At the PET-OMat-S (machine-learned potential) level, BeZnS2 (P-4m2, no. 115) (under biaxial strain of +3% in the (001) plane) shows an elastic strain energy of 10.93 meV atom⁻¹ and a mean biaxial stress (tension positive) of 3.293 GPa.
According to rVV10, Ta2WSnSe8 (P3m1, no. 156) has a density of electronic states g(E) within roughly 0.4 eV on either side of the Fermi level of 0.523 states/eV per atom.
According to PBEsol, Hf2ZrC2 (R-3m) has a formation energy from the elements of -0.8 eV atom⁻¹.
According to vdW-DF-cx, ordered AuAlS0.5Te0.5Se (C2, no. 5) (remark: doubtful) has a hole effective mass mh* harmonically averaged over directions of 0.636 mₑ.
According to LDA (VWN), ordered TiPtCuIn0.5Al0.5 (P-4m2, no. 115) has a calculated Eg of 0.0 eV.
At the MACE-MPA-0 (machine-learned potential) level, ordered CuS0.25Se0.25Te0.5 (P3m1, no. 156) shows a compression modulus of 55 GPa.
According to r2SCAN, ordered ZnS0.25Se0.25Te0.5 (Cm, no. 8) (-1.5% [010] uniaxial strain) has a V/N of 25 A^3/atom.
According to r²SCAN+rVV10, Ni3Sn2Pb (R32, no. 155) has a density of electronic states g(E) within roughly 0.4 eV on either side of the Fermi level of 0.496 states/eV per atom.
According to PBEsol, SrZnAgSn2 (I-4m2) has a V/N of 24 A^3/atom.
According to SevenNet-0 (machine-learned potential), La2B2O4SeS (Cm, no. 8) has a compression modulus of 45 GPa.
According to HSE06+D3(BJ), LuHBr2 (P63/mmc, no. 194) has an effective mass of electrons of 0.71 mₑ.
At the PBEsol level, TaOs2In (Fm-3m) shows a compression modulus of 270 GPa.